At the PBE0-D3(BJ) level, the gas-phase reaction B(OEt)3 + NH3 → B(NH2)(OEt)2 + EtOH shows an absolute wavenumber of the transition state's imaginary normal mode of 1272 1/cm, a r‡(N···H), breaking of 1.335 angstrom, a r‡(B···O), breaking of 1.616 angstrom, a transition-state O-H bond length (bond being formed) of 1.180 angstrom and a transition-state B-N bond length (bond being formed) of 1.574 angstrom.
According to PBE0-D3(BJ), the gas-phase reaction AlH2(OEt) → AlH + EtOH has an absolute wavenumber of the transition state's imaginary normal mode of 1510 1/cm, a r‡(Al···H), breaking of 1.725 angstrom, a r‡(Al···O), breaking of 1.834 angstrom and a transition-state O-H bond length (bond being formed) of 1.302 angstrom.
At the PBE0-D3(BJ) level, the gas-phase reaction SbH3 + NH3 → SbH2(NH2) + H2 shows an absolute wavenumber of the transition state's imaginary normal mode of 1402 1/cm, a r‡(N···H), breaking of 1.209 angstrom, a r‡(Sb···H), breaking of 2.261 angstrom, a transition-state H-H bond length (bond being formed) of 1.140 angstrom and a transition-state Sb-N bond length (bond being formed) of 2.176 angstrom.
At the PBE0-D3(BJ) level, the gas-phase reaction SiMe2Cl2 + H2O → SiMeCl2(OH) + CH4 shows an absolute wavenumber of the transition state's imaginary normal mode of 1174 1/cm, a r‡(O···H), breaking of 1.280 angstrom, a r‡(Si···C), breaking of 2.173 angstrom, a transition-state C-H bond length (bond being formed) of 1.311 angstrom and a transition-state Si-O bond length (bond being formed) of 1.847 angstrom.
According to PBE0-D3(BJ), the gas-phase reaction TeH(nPr) → Te + C3H8 has an absolute wavenumber of the transition state's imaginary normal mode of 979 1/cm, a r‡(Te···H), breaking of 1.721 angstrom, a r‡(Te···C), breaking of 2.437 angstrom and a transition-state C-H bond length (bond being formed) of 1.428 angstrom.
At the PBE0-D3(BJ) level, the gas-phase reaction BH2(NiPr2) → BH3 + iPrN=CMe2 shows an absolute wavenumber of the transition state's imaginary normal mode of 212 1/cm, a r‡(C···H), breaking of 2.101 angstrom, a r‡(B···N), breaking of 1.704 angstrom and a transition-state B-H bond length (bond being formed) of 1.232 angstrom.
At the PBE0-D3(BJ) level, the gas-phase reaction AsH2(vinyl) → AsH3 + C2H2 shows an absolute wavenumber of the transition state's imaginary normal mode of 877 1/cm, a r‡(C···H), breaking of 2.052 angstrom, a r‡(As···C), breaking of 1.903 angstrom and a transition-state As-H bond length (bond being formed) of 1.550 angstrom.
According to PBE0-D3(BJ), the gas-phase reaction SiBr2I2 → SiBr2 + I2 has a modulus of the imaginary harmonic frequency of the transition structure of 476 1/cm, a shortest Si-I distance in the transition state (breaking bond) of 2.405 Å, a longest Si-I distance in the transition state (breaking bond) of 3.426 Å and a length of the forming I-I bond at the TS of 3.47 angstrom.